First-principles data

Task: estimate the HSE06 ΔSCF on r2SCAN geometries result for the complex formed by chlorine substituting for sulfur and sodium substituting for zinc (ClS–NaZn) in zinc blende ZnS (charge 0, atom: S with 3 Zn at 2.28 Å and 1 Na at 2.56 Å, 2.6 Å from the defect) (remark: such values missed their lab check, which had only other elements).
Answer: core-level S 2p binding-energy shift (relative to the perfect crystal) -0.65 eV

Q: What does PBEsol ΔSCF on r2SCAN geometries give for the complex formed by beryllium substituting for gallium and sulfur substituting for arsenic (BeGa–SAs) in CuAu-I ordered In0.5Ga0.5As in P-4m2, No. 115 (In and Ga in alternate (001) planes (the real alloy is mostly random), charge 0, atom: S with 1 Be at 2.31 Å, 1 Ga at 2.51 Å and 2 In at 2.64 Å, part of the defect) (remark: such values missed their lab check, which had only other elements; one k-point can split like atoms by about 0.3 eV)?
A: The core-level S 2p binding-energy shift (relative to S on As's site at charge +1) is -0.21 eV.

Task: estimate the HSE06 ΔSCF on r2SCAN geometries result for the complex formed by an indium substitutional and a sulfur substitutional (InGe–SGe) in germanium (at the measured lattice, charge +1, atom: S with 3 Ge at 2.46 to 2.47 Å and 1 In at 2.68 Å, part of the defect) (remark: such values missed their lab check, which had only other elements; one k-point can split like atoms by about 0.3 eV).
Answer: core-level S 2p binding-energy shift (relative to S on Ge's site at charge 0) 0.86 eV

Task: estimate the PBEsol ΔSCF on r2SCAN geometries result for the complex formed by sulfur substituting for oxygen and the gallium self-interstitial (S_O–Ga_i) in monoclinic gallium sesquioxide (charge +3, on the Ga site with 4 O at 1.84 to 1.87 Å and the O site with 3 Ga at 1.84 to 1.94 Å, atom: S with 4 Ga at 2.22 to 2.59 Å and 4 O at 2.85 to 2.87 Å, part of the defect) (remark: such values missed their lab check, which had only other elements).
Answer: core-level S 2p binding-energy shift (relative to S on O's site at charge 0) 0.99 eV

Task: estimate the PBEsol ΔSCF on r2SCAN geometries result for the complex formed by chlorine substituting for sulfur and niobium substituting for tungsten (ClS–NbW) in 2H-tungsten(IV) sulfide (2H polytype, at the measured lattice, charge 0, atom: S with 2 W at 2.40 Å and 1 Nb at 2.44 Å, 2.4 Å from the defect) (remark: such values missed their lab check, which had only other elements).
Answer: core-level S 2p binding-energy shift (relative to the perfect crystal) -0.28 eV

Q: What does PBEsol ΔSCF on HSE06+D3(BJ) geometries give for an S atom (bonded to 3 Mo at 2.37 to 2.38 Å; 2.8 Å from the defect's centre; 1.5 Å into the monolayer MoS2 from the interface) at an S vacancy with added 2 F (charge -1; spin moment 1 μB; 0.7 Å into the monolayer MoS2 from the interface) in a stack of a-SiO2/ML-MoS2 (remark: atoms' shifts narrowly missed their lab check; one small model of the interface; the mean of any spin-split line; includes a wider rearrangement of the stack; atoms move off their sites)?
A: The core-level S 2p binding-energy shift (relative to the same atom without the defect) is -0.30 eV.

Q: What does r2SCAN ΔSCF give for the complex formed by sulfur substituting for carbon and silicon on the carbon site (SC–SiC) in 4H-carborundum in P63mc, No. 186 (4H polytype, charge 0, on the C site with 4 Si at 1.88 to 1.90 Å and the C site with 4 Si at 1.89 Å, atom: S with 4 Si at 2.14 to 2.46 Å, part of the defect) (remark: such values missed their lab check, which had only other elements)?
A: The core-level S 2p binding-energy shift (relative to S on C's site at charge +2) is -1.42 eV, the initial-state part of the S 2p shift (relative to S on C's site at charge +2) is -1.34 eV and the final-state (screening) part of the S 2p shift (relative to S on C's site at charge +2) is -0.08 eV.

Task: estimate the PBEsol ΔSCF on HSE06+D3(BJ) geometries result for an S atom (bonded to 1 S at 2.02 Å and 3 Mo at 2.39 to 2.40 Å; bonded to the added S; 1.4 Å into the monolayer MoS2 from the interface) at S on O's site (charge +2; 0.6 Å into the amorphous Al2O3 from the interface) in a stack of a-Al2O3/ML-MoS2 (remark: atoms' shifts narrowly missed their lab check; one small model of the interface; includes a wider rearrangement of the stack; atoms move off their sites).
Answer: core-level S 2p binding-energy shift (relative to the same atom without the defect) 2.16 eV, initial-state part of the S 2p shift (relative to the same atom without the defect) 2.17 eV and final-state (screening) part of the S 2p shift (relative to the same atom without the defect) -0.01 eV